Computed values

Formula & Symmetry & Case & Theory & Result \\
\hline
Si$_{7}$C & #215 & - & GFN1-xTB (tight binding) & DOS near E$_{F}$ (about ±0.4 eV) 0.214 states/eV per atom; ΔE$_{mix}$ vs. Fd-3m C and Fd-3m Si 172.6 meV atom⁻¹ \\
LiRuZn$_{2}$ & #225 & neutral vacancy on the Zn sublattice, 32-atom cell & r2SCAN+SOC & DOS near E$_{F}$ (about ±0.4 eV) 0.525 states/eV per atom \\
NbWSSe$_{3}$ & #25 & - & DFT (PBE) & DOS near E$_{F}$ (about ±0.4 eV) 0.415 states/eV per atom \\
W2Mo & Fmmm & - & DFT (PBE) & DOS near E$_{F}$ (about ±0.4 eV) 0.535 states/eV per atom \\
ordered In$_{0.5}$Ga$_{0.5}$Bi & #160 & Se incorporated on the Bi sublattice (next to 3 Ga and 1 In), 12.5% Se & DFT (PBE) & DOS near E$_{F}$ (about ±0.4 eV) 0.203 states/eV per atom \\
Ti$_{5}$Ga$_{3}$ & #193 & Zn incorporated on the Ga sublattice, 8.33% Zn & DFT (PBEsol) & DOS near E$_{F}$ (about ±0.4 eV) 1.012 states/eV per atom \\
Ta2WMoS8 & Pmm2 & neutral Ta vacancy (site 2 of 2), 24-atom cell & r2SCAN+D3(BJ) & DOS near E$_{F}$ (about ±0.4 eV) 0.471 states/eV per atom \\
Ti$_{2}$HfCN$_{2}$ & #164 & - & DFT (PBEsol) & DOS near E$_{F}$ (about ±0.4 eV) 0.307 states/eV per atom \\